First-principles data

Within r2SCAN, an O atom (bonded to 2 Ga and 1 Zn; 3.04 Å from the defect) at an O vacancy (charge +2; the missing O was bonded to 1 In, 1 Ga and 1 Zn; nearest metals Ga at 2.1 Å, Zn at 2.1 Å, In at 2.5 Å, Ga at 3.0 Å and Zn at 3.4 Å) in glassy InGaZnO4 (remark: not checked against measurements; a learned potential made the glass; without the cell's charged background, about 0.2 eV higher per unit of positive charge; with the core hole its sign may differ) is found to have an initial-state O 1s core-level shift (CLS) from the mean O binding energy in the defect-free film of 0.53 eV and an initial-state O 1s core-level shift (CLS) from the same atom's binding energy in the pristine structure of 0.06 eV.